{"compound": "ZrTa5C5", "space_group": "Cm", "method": "r2SCAN", "incompressibility [GPa]": 266}
{"compound": "hafnium trisulfide", "space_group": "P2₁/m", "method": "r2SCAN+rVV10", "incompressibility [GPa]": 45}
{"compound": "BaPd₂Zn₂", "space_group": "I4/mmm", "method": "r2SCAN", "incompressibility [GPa]": 69}
{"compound": "CuAuS", "space_group": "Cmcm", "method": "r2SCAN", "incompressibility [GPa]": 69}
{"compound": "AgAsSe2", "space_group": "R-3m", "method": "r2SCAN", "incompressibility [GPa]": 71}
{"compound": "Ti₂Fe₃Ge", "space_group": "P6₃/mmc", "method": "r2SCAN", "incompressibility [GPa]": 148}
{"compound": "Sc3SnO", "space_group": "P4/mbm", "method": "r2SCAN+rVV10", "incompressibility [GPa]": 105}
{"compound": "Tb₃Pt₂In₃", "space_group": "P-62m", "method": "r2SCAN", "incompressibility [GPa]": 89}